Calculated properties

formula & case & theory & remark & indium-115 quadrupolar coupling C_Q [MHz] \\
\hline
low-density amorphous InGaZnO4 (4.75 g/cm³) & In atom (bonded to 5 O; 3.15 Å from the defect) at an O vacancy holding two H (charge 0; as two H on metals; the missing O was bonded to 2 In, 1 Ga and 1 Zn; nearest metals Zn at 2.0 Å, Ga at 2.4 Å, In at 2.5 Å, In at 2.5 Å and Ga at 3.3 Å) & LAK on r²SCAN geometries & such values missed their lab check, which had only other elements; a learned potential made the glass; the sign means little, as η is near 1 & -75 \\